Relaxed structures from a DFT study of Mg on Si's site at the perfect screw dislocation in SiC (F-43m)

They can include metastable forms and reference structures, such as a clean host or a free molecule. Learned potentials proposed many of the starting structures, and made any amorphous part.

The defect in the dipole's cell (C288MgSi287, charge +2, net moment 0.1 μB), relaxed in r2SCAN:
576
Lattice="16.3671 -15.1168 1.5399 15.8743 15.1168 -1.5401 0 0 12.3218" pbc="T T T"
Si 23.152 7.872 -0.739
C 10.639 7.189 -0.577
C 21.359 7.275 -0.58
Si 10.64 5.305 -0.524
Si 12.422 7.827 -0.466
Si 19.55 10.427 -0.453
C 14.235 4.708 -0.384
C 19.58 4.761 -0.43
Si 16.009 5.358 -0.375
C 16 7.244 -0.407
Si 17.778 7.892 -0.433
C 12.42 9.713 -0.436
C 17.77 9.78 -0.391
Si 14.195 10.362 -0.361
Si 14.261 2.822 -0.274
C 14.176 12.249 -0.243
Si 15.94 12.909 -0.213
C 10.92 -0.391 0.046
Si 31.337 0.304 0.035
C 15.88 14.796 -0.014
Si 4.423 0.37 0.071
Si 10.873 -2.28 0.296
Si 21.489 -2.189 0.317
C 4.374 2.251 0.299
Si 27.689 2.781 0.337
C 25.904 2.111 0.43
C 9.125 -2.989 0.525
Si 6.147 2.871 0.502
C 23.388 -5.368 0.627
Si 9.092 -4.817 0.605
C 6.143 4.759 0.577
Si 24.062 5.345 0.705
C 24.064 7.23 0.748
C 7.283 -5.362 0.848
C 25.224 -2.95 0.763
Si 7.936 5.345 0.807
C 7.942 7.237 0.754
Si 25.183 -4.801 0.857
C 22.262 4.774 0.934
Si 9.735 7.837 0.919
Si 22.251 2.915 1.003
Si 20.461 7.909 0.995
C 20.459 9.799 1.042
Si 5.422 -2.135 1.148
C 8.269 -0.46 1.121
C 9.803 2.147 1.07
C 11.551 4.686 1.06
Si 13.33 5.327 1.131
Si 18.682 5.385 1.118
C 13.322 7.214 1.093
C 18.679 7.271 1.09
Si 15.1 7.861 1.133
Si 11.522 10.344 1.089
C 3.65 -2.798 1.208
Si 26.935 -2.276 1.241
C 20.493 2.247 1.222
Si 11.573 2.797 1.174
C 16.908 4.737 1.175
C 15.091 9.748 1.172
Si 16.866 10.398 1.175
C 15.164 2.194 1.303
Si 16.928 2.85 1.283
C 16.839 12.285 1.292
C 26.798 -0.397 1.507
C 18.751 -0.296 1.533
Si 9.944 0.268 1.46
Si 15.222 0.307 1.507
Si 20.48 0.36 1.459
C 5.318 -0.254 1.58
C 13.471 -0.35 1.553
Si 1.754 0.341 1.556
Si 28.648 0.271 1.575
Si 13.514 -2.236 1.744
C 15.408 -12.926 1.76
Si 17.176 -12.268 1.777
C 17.073 -2.835 1.755
Si 18.836 -2.183 1.759
C 28.595 2.155 1.827
Si 3.478 2.879 1.842
C 17.152 -10.383 1.881
Si 13.575 -9.795 1.922
Si 18.928 -9.737 1.938
Si 15.343 -7.26 1.919
C 15.33 -5.372 1.879
Si 17.104 -4.724 1.872
C 11.751 -2.887 1.851
C 22.329 -2.836 1.888
C 11.791 -10.445 1.992
C 13.564 -7.907 1.958
C 18.918 -7.852 1.96
Si 20.699 -7.216 2.05
C 20.684 -5.336 1.99
Si 11.761 -4.773 1.959
Si 8.178 -2.248 2.012
Si 9.983 -7.286 2.127
C 9.983 -5.408 2.125
Si 22.471 -4.689 2.084
Si 6.997 0.448 2.105
C 7.053 2.313 2.095
Si 24.992 2.801 2.101
C 24.98 4.691 2.177
Si 23.155 7.881 2.341
C 26.105 -5.394 2.446
Si 6.375 -4.694 2.45
C 8.858 4.704 2.419
C 6.384 -2.792 2.544
Mg 24.265 -2.13 2.457
C 23.191 2.299 2.504
Si 8.857 2.81 2.489
Si 21.361 5.394 2.512
C 10.637 7.214 2.502
C 21.363 7.276 2.501
Si 23.094 0.425 2.604
C 19.583 4.76 2.65
Si 10.643 5.322 2.555
Si 12.421 7.84 2.614
Si 17.777 7.89 2.647
C 12.415 9.728 2.645
Si 19.548 10.422 2.626
C 27.886 -2.885 2.747
C 14.231 4.704 2.696
Si 16.007 5.355 2.706
C 15.999 7.242 2.673
C 17.769 9.777 2.688
Si 14.192 10.371 2.721
Si 2.73 -2.174 2.813
C 12.48 2.161 2.776
C 17.831 2.225 2.843
Si 14.253 2.816 2.807
Si 19.594 2.878 2.759
C 14.171 12.259 2.84
Si 29.65 -2.237 2.853
Si 15.937 12.914 2.869
C 21.421 -0.262 3.036
Si 12.53 0.28 3.042
Si 17.87 0.338 3.041
C 10.729 -0.374 3.131
C 2.631 -0.29 3.064
C 16.126 -0.321 3.074
C 29.595 -0.349 3.057
Si 31.352 0.31 3.093
Si 4.367 0.363 3.143
C 15.871 14.801 3.07
Si 26.129 0.301 3.202
C 18.078 -12.889 3.295
Si 14.504 -12.303 3.332
C 14.416 -2.865 3.298
Si 16.177 -2.208 3.264
C 14.476 -10.415 3.439
Si 16.255 -9.763 3.43
C 18.011 -5.339 3.438
Si 14.436 -4.751 3.412
C 19.759 -2.804 3.365
Si 10.83 -2.251 3.376
Si 21.536 -2.148 3.379
C 4.374 2.255 3.38
Si 27.722 2.811 3.436
C 19.831 -10.352 3.486
C 16.243 -7.874 3.46
Si 12.669 -7.284 3.516
Si 18.023 -7.228 3.484
C 12.663 -5.4 3.484
Si 19.792 -4.697 3.489
C 25.938 2.18 3.542
Si 10.896 -9.806 3.578
Si 21.611 -9.718 3.621
C 10.888 -7.926 3.623
C 21.612 -7.832 3.623
C 9.043 -2.818 3.601
Si 6.137 2.93 3.591
C 23.41 -5.316 3.705
Si 9.063 -4.742 3.682
C 6.14 4.792 3.663
Si 23.403 -7.218 3.773
C 24.419 -0.11 3.827
Si 24.059 5.345 3.786
C 24.062 7.23 3.824
C 7.943 7.251 3.833
C 7.278 -5.345 3.928
Si 25.221 -4.742 3.95
Si 7.94 5.359 3.885
C 22.266 4.754 4.015
Si 9.735 7.849 4.007
C 25.345 -2.91 4.133
Si 22.264 2.875 4.114
C 11.546 4.678 4.138
Si 20.458 7.907 4.074
C 20.452 9.792 4.123
Si 5.423 -2.155 4.226
C 9.784 2.12 4.171
Si 13.328 5.324 4.21
Si 18.682 5.384 4.197
C 13.321 7.213 4.17
C 18.677 7.269 4.17
Si 15.1 7.861 4.212
Si 11.523 10.351 4.183
C 3.65 -2.808 4.287
Si 27.04 -2.26 4.327
C 20.496 2.247 4.303
Si 11.563 2.783 4.26
C 16.908 4.736 4.254
C 15.092 9.749 4.251
Si 16.868 10.4 4.254
C 15.164 2.194 4.38
Si 16.928 2.85 4.361
C 16.843 12.288 4.371
Si 20.531 0.369 4.542
C 13.469 -0.353 4.599
C 27.076 -0.367 4.609
C 5.259 -0.288 4.636
C 18.778 -0.288 4.612
Si 1.754 0.342 4.647
Si 15.218 0.306 4.569
Si 6.978 0.422 4.622
Si 9.897 0.243 4.718
Si 28.77 0.295 4.662
C 15.414 -12.92 4.836
C 17.085 -2.829 4.839
Si 13.51 -2.239 4.811
Si 17.182 -12.264 4.855
C 11.747 -2.893 4.907
Si 18.851 -2.172 4.852
C 28.637 2.176 4.91
Si 3.478 2.879 4.925
C 17.158 -10.377 4.96
Si 13.585 -9.783 5.007
Si 18.935 -9.731 5.018
C 13.569 -7.899 5.041
C 18.929 -7.842 5.04
Si 15.348 -7.254 5.001
C 15.336 -5.366 4.961
Si 11.759 -4.776 5.027
Si 17.111 -4.718 4.955
C 11.802 -10.424 5.079
Si 20.712 -7.205 5.13
C 20.708 -5.312 5.074
C 22.513 -2.781 5.066
Si 9.982 -7.286 5.19
C 9.98 -5.407 5.174
Si 22.499 -4.687 5.186
C 7.042 2.245 5.151
Si 24.959 2.824 5.216
Si 8.171 -2.299 5.268
C 24.407 -0.373 5.278
C 24.971 4.705 5.262
Si 23.152 7.875 5.421
Si 6.365 -4.707 5.538
Si 24.326 -2.269 5.477
C 8.849 4.697 5.495
C 26.104 -5.38 5.554
C 6.365 -2.819 5.646
C 8.261 -0.468 5.606
C 23.16 2.26 5.629
Si 8.836 2.802 5.566
Si 10.641 5.31 5.632
Si 21.357 5.401 5.585
C 10.64 7.197 5.576
C 21.359 7.277 5.576
C 19.581 4.76 5.729
Si 12.423 7.833 5.693
Si 17.779 7.892 5.727
C 12.422 9.718 5.726
Si 19.55 10.426 5.707
Si 19.591 2.878 5.837
C 14.236 4.708 5.775
Si 16.01 5.358 5.785
C 16.001 7.245 5.753
C 17.77 9.781 5.77
Si 14.197 10.366 5.802
C 27.905 -2.882 5.869
Si 2.735 -2.168 5.893
C 12.498 2.164 5.856
C 17.827 2.225 5.922
Si 14.261 2.822 5.886
C 14.185 12.253 5.926
Si 29.659 -2.233 5.956
Si 15.944 12.912 5.952
C 2.662 -0.284 6.149
C 16.11 -0.319 6.15
C 21.374 -0.284 6.134
Si 12.614 0.279 6.119
Si 17.863 0.339 6.112
Si 26.082 0.269 6.118
C 10.92 -0.391 6.205
C 29.612 -0.346 6.175
Si 31.358 0.313 6.196
Si 4.424 0.371 6.231
Si 23.062 0.462 6.225
C 15.886 14.798 6.15
Si 16.171 -2.206 6.342
C 18.078 -12.887 6.377
Si 14.525 -12.285 6.416
C 14.407 -2.859 6.376
C 19.774 -2.805 6.449
C 14.489 -10.402 6.52
Si 16.264 -9.755 6.511
C 16.25 -7.869 6.54
C 18.018 -5.336 6.518
Si 14.432 -4.747 6.492
Si 10.872 -2.28 6.455
Si 21.547 -2.152 6.501
C 4.375 2.252 6.46
Si 27.704 2.798 6.504
C 19.831 -10.351 6.568
Si 12.666 -7.277 6.598
Si 18.028 -7.224 6.565
C 12.656 -5.391 6.565
Si 19.797 -4.693 6.574
C 25.917 2.133 6.602
Si 10.89 -9.794 6.662
Si 21.609 -9.713 6.712
C 10.881 -7.908 6.704
C 21.611 -7.828 6.709
C 9.124 -2.988 6.685
Si 6.147 2.871 6.662
C 6.143 4.759 6.737
C 23.403 -5.328 6.801
Si 9.092 -4.816 6.765
Si 23.403 -7.226 6.861
Si 24.061 5.359 6.872
C 7.942 7.233 6.914
C 24.064 7.239 6.91
C 7.282 -5.36 7.008
Si 25.188 -4.726 7.049
Si 7.936 5.342 6.965
C 25.169 -2.787 7.145
C 22.257 4.798 7.097
Si 9.736 7.829 7.072
C 9.803 2.146 7.229
Si 22.249 2.948 7.184
C 11.552 4.683 7.216
Si 20.462 7.91 7.155
C 20.459 9.799 7.202
Si 5.42 -2.135 7.309
C 8.268 -0.46 7.281
Si 11.573 2.795 7.332
C 16.909 4.737 7.335
Si 13.33 5.326 7.29
Si 18.683 5.386 7.277
C 13.322 7.213 7.251
C 18.679 7.271 7.25
Si 15.101 7.86 7.293
C 15.091 9.747 7.334
Si 11.52 10.342 7.251
Si 16.866 10.397 7.337
C 3.649 -2.798 7.37
Si 26.97 -2.247 7.391
C 20.492 2.256 7.385
Si 16.928 2.851 7.443
C 15.164 2.195 7.463
C 16.838 12.284 7.457
Si 9.944 0.267 7.62
Si 20.473 0.365 7.625
C 26.88 -0.369 7.67
C 5.316 -0.255 7.741
C 13.47 -0.349 7.713
C 18.745 -0.291 7.693
Si 1.757 0.341 7.719
Si 15.221 0.308 7.667
Si 28.679 0.287 7.736
C 15.42 -12.917 7.921
Si 17.185 -12.262 7.939
C 17.079 -2.832 7.914
Si 13.512 -2.236 7.903
Si 18.844 -2.177 7.926
C 17.159 -10.375 8.042
C 15.334 -5.368 8.039
Si 17.109 -4.72 8.032
C 11.75 -2.886 8.01
C 28.609 2.167 7.988
Si 3.477 2.876 8.003
Si 13.582 -9.787 8.084
Si 18.934 -9.731 8.1
C 13.568 -7.901 8.119
C 18.927 -7.842 8.122
Si 15.347 -7.255 8.079
Si 11.761 -4.771 8.12
C 11.797 -10.433 8.154
Si 20.709 -7.205 8.214
C 20.705 -5.313 8.159
C 22.5 -2.781 8.178
Si 8.178 -2.248 8.172
Si 9.984 -7.28 8.29
C 9.983 -5.404 8.286
Si 22.494 -4.69 8.281
Si 6.995 0.446 8.265
C 7.051 2.309 8.255
Si 24.981 2.818 8.285
C 24.98 4.702 8.337
Si 23.154 7.885 8.503
C 26.107 -5.404 8.603
Si 6.376 -4.693 8.611
Si 8.856 2.804 8.649
C 8.857 4.696 8.578
C 6.384 -2.791 8.705
Si 24.291 -2.241 8.719
Si 23.099 0.466 8.686
C 23.172 2.327 8.681
Si 10.644 5.309 8.711
Si 21.358 5.404 8.677
C 10.639 7.196 8.654
C 21.361 7.283 8.665
C 19.581 4.765 8.812
C 15.999 7.241 8.833
Si 12.42 7.831 8.773
Si 17.777 7.889 8.808
C 12.413 9.719 8.804
C 17.769 9.776 8.85
Si 19.549 10.42 8.788
C 27.88 -2.89 8.912
C 12.479 2.161 8.936
Si 19.59 2.883 8.92
C 14.231 4.703 8.856
Si 16.007 5.354 8.866
Si 14.189 10.365 8.883
Si 2.729 -2.175 8.977
Si 29.644 -2.237 9.018
C 17.829 2.228 9.004
Si 14.253 2.815 8.968
C 14.16 12.254 9.005
Si 15.93 12.911 9.034
C 29.599 -0.35 9.223
C 2.63 -0.292 9.228
C 16.123 -0.32 9.235
C 21.426 -0.252 9.188
Si 12.53 0.279 9.203
Si 17.867 0.342 9.201
C 15.864 14.796 9.236
C 10.729 -0.374 9.291
Si 26.073 0.272 9.322
Si 31.352 0.309 9.258
Si 4.365 0.36 9.306
Si 16.171 -2.208 9.42
C 18.079 -12.889 9.457
Si 14.511 -12.295 9.494
C 14.412 -2.864 9.455
C 19.757 -2.798 9.525
Si 10.83 -2.251 9.536
C 4.371 2.25 9.542
C 14.481 -10.409 9.6
C 19.829 -10.357 9.647
Si 16.258 -9.759 9.591
C 16.245 -7.872 9.62
Si 18.024 -7.227 9.645
C 12.663 -5.398 9.644
C 18.011 -5.337 9.598
Si 14.434 -4.751 9.571
Si 21.527 -2.142 9.579
C 24.388 -0.456 9.63
Si 27.703 2.801 9.591
Si 10.896 -9.8 9.741
Si 12.669 -7.282 9.677
Si 19.789 -4.693 9.654
C 25.928 2.147 9.698
Si 21.607 -9.727 9.783
C 10.889 -7.922 9.784
C 21.605 -7.845 9.786
Si 9.063 -4.74 9.843
C 9.043 -2.817 9.762
Si 6.134 2.922 9.753
C 6.136 4.781 9.824
Si 23.396 -7.251 9.94
C 23.4 -5.365 9.879
Si 24.058 5.347 9.948
Si 7.937 5.339 10.048
C 7.94 7.222 9.996
C 24.062 7.232 9.986
C 7.278 -5.342 10.09
Si 25.211 -4.828 10.12
C 25.243 -2.996 10.176
C 22.262 4.762 10.184
Si 9.737 7.804 10.165
Si 20.457 7.908 10.239
C 9.783 2.118 10.333
Si 22.26 2.883 10.262
C 11.544 4.674 10.3
C 13.32 7.21 10.331
C 18.676 7.269 10.332
C 20.452 9.792 10.286
Si 11.513 10.323 10.342
C 3.65 -2.81 10.449
Si 5.423 -2.157 10.388
Si 11.563 2.781 10.422
C 16.907 4.737 10.416
Si 13.327 5.321 10.371
Si 18.68 5.385 10.359
Si 15.1 7.858 10.373
C 15.091 9.746 10.411
Si 16.868 10.397 10.415
Si 26.988 -2.287 10.46
C 15.163 2.194 10.542
C 20.492 2.254 10.464
Si 16.927 2.851 10.523
C 16.841 12.286 10.531
C 27.036 -0.397 10.737
Si 15.217 0.306 10.73
Si 20.531 0.377 10.69
C 13.468 -0.353 10.761
C 5.259 -0.29 10.798
C 18.776 -0.287 10.772
Si 1.749 0.339 10.811
Si 28.735 0.277 10.812
Si 6.977 0.419 10.785
Si 9.897 0.242 10.879
C 15.413 -12.922 10.998
Si 17.18 -12.267 11.017
C 17.067 -2.831 10.992
Si 13.508 -2.239 10.971
Si 18.827 -2.177 10.999
C 17.154 -10.381 11.122
C 15.331 -5.369 11.121
Si 17.103 -4.72 11.113
C 11.746 -2.893 11.068
C 28.62 2.161 11.066
Si 3.473 2.874 11.086
C 11.799 -10.431 11.238
Si 13.58 -9.787 11.166
Si 18.93 -9.738 11.179
C 13.567 -7.902 11.202
C 18.92 -7.852 11.201
Si 15.344 -7.256 11.161
C 20.689 -5.333 11.234
Si 11.759 -4.777 11.188
C 22.459 -2.826 11.214
Si 20.701 -7.221 11.292
C 9.98 -5.407 11.335
Si 22.474 -4.72 11.345
C 24.375 -0.487 11.31
C 7.041 2.242 11.314
Si 9.982 -7.286 11.351
Si 8.172 -2.299 11.43
Si 24.966 2.801 11.35
C 24.969 4.69 11.417
Si 24.264 -2.329 11.584
C 26.11 -5.447 11.696
Si 6.366 -4.707 11.7
Si 8.836 2.798 11.73
C 8.848 4.691 11.66
Si 21.356 5.398 11.747
C 6.366 -2.82 11.808
C 8.261 -0.469 11.768
C 23.164 2.232 11.771
C 27.858 -2.907 12.009
C 12.498 2.165 12.019
Si 19.589 2.879 11.998
Si 2.735 -2.17 12.054
Si 29.632 -2.243 12.114
C 17.827 2.225 12.084
Si 26.007 0.234 12.218
Si 23.083 0.413 12.24
C 29.578 -0.359 12.334
C 2.661 -0.286 12.31
C 16.111 -0.32 12.312
C 21.382 -0.296 12.297
Si 12.614 0.28 12.281
Si 17.865 0.339 12.273
C 18.073 -12.892 12.539
C 14.404 -2.861 12.538
Si 16.167 -2.208 12.501
Si 14.511 -12.296 12.574
C 19.721 -2.816 12.581
C 14.481 -10.412 12.68
C 19.825 -10.359 12.729
Si 16.256 -9.763 12.671
C 16.242 -7.877 12.7
Si 18.019 -7.233 12.725
C 12.654 -5.394 12.726
C 18.002 -5.346 12.677
Si 14.429 -4.749 12.652
Si 19.776 -4.705 12.729
Si 10.888 -9.803 12.819
Si 12.664 -7.281 12.758
Si 21.603 -9.724 12.873
C 10.879 -7.914 12.864
C 21.601 -7.846 12.869
Si 23.393 -7.252 13.019
